DFT results

| Compound | Space group | System | Method | Remark | C 1s binding energy shift from the defect-free crystal in the initial-state approximation, for one atom 2.0 Å from the defect centre (lower value of 2 site types at this distance) [eV] | Initial-state C 1s core-level shift (CLS, binding-energy scale) from pristine bulk for one atom in the shell 2.0 Å from the defect center, higher in value of the shell's 2 site classes [eV] | Initial-state shift in C 1s core-electron binding energy (ΔCEBE) from its perfect-crystal value, for a single atom 2.2 Å from the defect center [eV] | Initial-state shift in C 1s core-electron binding energy (ΔCEBE) from its perfect-crystal value, for a single atom 2.9 Å from the defect center [eV] | C 1s binding energy shift from the defect-free crystal in the initial-state approximation, for one atom 3.1 Å from the defect centre (lower value of 2 site types at this distance) [eV] | Initial-state C 1s core-level shift (CLS, binding-energy scale) from pristine bulk for one atom in the shell 3.1 Å from the defect center, higher in value of the shell's 2 site classes [eV] |
|---|---|---|---|---|---|---|---|---|---|---|
| 4H-SiC | P63mc | interstitial Pt, 4H polytype, charge 0 | r²SCAN | such values missed their lab check | -0.40 | 0.75 | 0.45 | 0.14 | -0.15 | 0.26 |